First-principles data

Ce-alloyed polar Pca2₁ Hf₀.₅Zr₀.₅O₂ with Ce on 6.25% of cation sites, (001) film, εxx = εyy = +1%, single SQS cell (Hf₁₅Zr₁₅Ce₂O₆₄) by r2SCAN+rVV10 (remark: not checked against measurements) => average clamped static dielectric constant 25.2, static dielectric constant perpendicular to the film plane at constant strain 26.3, mean high-frequency relative permittivity 5.03, static dielectric constant along the long a axis at fixed strain 21.7, strain-clamped static dielectric constant εbb 27.6, κ along the polar axis c (static, fixed strain) 26.3
amorphous In-Ga-Zn oxide (In:Ga:Zn = 1:3:2), O atom (neighbours Ga at 1.84 Å (which has 4 O), Ga at 1.84 Å (4 O), Zn at 2.00 Å (4 O)), defect-free, quenched sample 1, rearranged to a lower form, 1 eV broadening, energy scale calibrated to ZnO's measured peak by LAK with a full core hole on r2SCAN geometries (remark: such values missed their lab check; a learned potential made the glass) => O K-edge absorption onset at a cross section of 0.25 Mb 532.55 eV, centroid energy of the O K-edge absorption spectrum between 528 and 548 eV 538.57 eV, oxygen K-edge absorption peak energy (1st of 3 peaks) 534.9 eV, O K-edge absorption peak energy (2nd of 3 peaks) 536.8 eV, photon energy at the 3rd of 3 O K-edge absorption maxima 546.8 eV
lone Ag adatom on pristine Si(100) (asymmetric dimers, p(2×2) periodicity), adsorption only, no surface reaction by HSE06+D3(BJ)//r2SCAN+rVV10 (remark: the same calculation in r2SCAN+rVV10 missed its lab check; may include a change of the surface itself; the program warned about an electronic state) => Eb = E_slab + E_atom − E_slab+atom 2.55 eV
clean W(110), reaction [C2H5O]* + HfCl4 → Cl* + [C2H5O]HfCl3 at a full inhibitor layer of ethanol (bound by EtOH → C2H5O* + ½ H2; 6.7 per nm²), less one molecule per cell,, cell footprint 1.48 nm², gas pressure set to 10 Pa by transition-state theory on rev-vdW-DF2//r2SCAN+rVV10 (remark: not checked against measurements; from a constrained structure, not a true saddle; the reference layer relaxed to a lower form; the top may be a constrained point on the way into the layer; with estimated vibrations) => log10 of the rate constant from the adsorbed state in s⁻¹ at 250 °C 0.2
PH₂(a) → PH(a) + H(a) on the Al-terminated (100) face of RuAl by RPBE//rev-vdW-DF2 (remark: the saddle has no imaginary mode on a rigid slab) => activation energy from the adsorbed reactant 0.61 eV
reaction of Si(NH₂)₃–NHCH₃ (model compound for SiCN) with HF and the H₃O⁺ ion that cleaves the Si–N linkage in water, 1 M pre-complexed etchant, +3 explicit H2O, associative route by ωB97M-V/SMD//B3LYP-D4 (remark: this method missed its lab check) => electronic energy of INT3 (adduct) relative to the separated reactants -214.8 kJ mol⁻¹, electronic energy of the fourth transition state relative to the separated reactants (Si-F forms) -177.8 kJ/mol, relative electronic energy of intermediate 4 (adduct, separated reactants = 0) -260.1 kJ mol⁻¹, TS5 electronic energy for the Si–N scission step referenced to the reactants at infinite separation -209.5 kJ mol⁻¹, product complex (PC) electronic energy relative to infinitely separated reactants -304.6 kJ mol⁻¹
F/NH-terminated β-Si₃N₄(0001) (6.0 F/nm², 6.0 NH/nm²), etch step (*N)2(*NH)SiF + CH3F(g) → (*N)2SiF2 + *NH(CH3) (CH3F breaking the Si-N back bond (to *NH)), simulation cell of 1.50 nm² by rev-vdW-DF2//r2SCAN+rVV10 (remark: r2SCAN+rVV10 missed its lab check on barriers; a lower path may exist) => activation energy Ea with respect to the adsorbed reactant state 3.53 eV, transition-state energy relative to the separated reactants 3.19 eV, back-reaction barrier from an intermediate 2.05 eV, overall activation energy (maximum energy increase from any state to any subsequent state) 3.53 eV
reaction Ru(dmbd)(CO)* → Ru(dmbd)* + CO* on Ru(10-11), dmbd: 2,3-dimethylbutadiene by r2SCAN+rVV10//rev-vdW-DF2 (remark: this method puts whole depositions too far uphill) => reaction energy at infinite separation of the adsorbed species 0.16 eV